Calculated properties

crystal	space group	case	functional	B0 [GPa]
Sc2AgC	R-3m	-	MACE-MPA-0 (machine-learned potential)	76
CsK2Br3	Immm	-	DFT (PBEsol)	14
K2SnH6	Fm-3m	-	DFT-LDA	20
TiZrSSe3	P3m1	-	rVV10	40
Nb5Mo	Cmmm	-	SevenNet-0 (machine-learned potential)	193
TaVSiC3	P3m1	-	PET-OMat-S (machine-learned potential)	195
PtNiB2	Pmn21	-	DFT (PBEsol)	236
Ba4LiZn	P4/mmm	-	PET-OMat-S (machine-learned potential)	10
Li2InRhO4	P2/m	-	HSE06 hybrid DFT	120
Mg2Cd2Se3Te	Cm	-	PET-OMAD-S (machine-learned potential)	55
Sr2IrRhN2	Pmmm	-	PET-OMat-S (machine-learned potential)	103
CsRbLi2Te2	P4mm	-	PET-OMat-S (machine-learned potential)	16
Be4Se3O	P-43m	-	PET-OMat-S (machine-learned potential)	95
InGa3N2As2	R3m	-	DFT (PBEsol)	85
ScAl3B8	P6/mmm	-	PET-OMAD-S (machine-learned potential)	181
AgMgBO3	P-1	-	SevenNet-0 (machine-learned potential)	101
BaCuO4	P-1	-	LC-ωPBE	64
LiYPtPb	F-43m	-	PET-OMat-S+D3(BJ) (machine-learned potential)	92
TaNbW4Mo2	P-4m2	-	PET-MAD-S 1.6 (machine-learned potential)	199
Nb4Co	I4/m	-	PET-OMat-S (machine-learned potential)	180
MgAg2SbS4	I-42m	-	DFT (PBEsol)	58
Sn8GeSi	I-4	-	DFT (PBEsol)	47
TaIr	P4/mmm	-	DFT (PBEsol)	302
Ba4Hg2BiAsSb2	Pm	-	HSE06 hybrid DFT	29
RuRh3	Pmmm	-	r2SCAN meta-GGA	297
Ba5SrS2Se4	C2/m	-	MACE-MPA-0+D3(BJ) (machine-learned potential)	43
ordered Sr0.5Ca0.5Cl2	P4/mmm	(1+1) SL	r2SCAN meta-GGA	41
Al3InGa2As2P4	C2	-	GFN1-xTB (tight binding)	68
Li2MgZnH6	R3	-	MACE-MPA-0 (machine-learned potential)	43
AgTlSe2O8	C2/m	-	DFT (PBEsol)	36
MgS2O6	R3	-	rVV10	19
GaAlAsSb	R3m	-	DFT (PBEsol)	59